{"formula": "molybdenite (MoS2)", "sg": "P63/mmc", "case": "Si-on-S substitution", "xc": "DFT-HSE06", "minimum Si–Mo interatomic distance in charge state 0 [Å]": 2.39, "Si off-site displacement, q = 0 [Å]": 0.02, "minimum Si–Mo interatomic distance in charge state -1 [Å]": 2.45, "Si off-site displacement, q = -1 [Å]": 0.08}
{"formula": "2H-MoSe2", "case": "Si-on-Se substitution", "xc": "DD-RSH-CAM", "minimum Si–Mo interatomic distance in charge state 0 [Å]": 2.37, "Si off-site displacement, q = 0 [Å]": 0.39}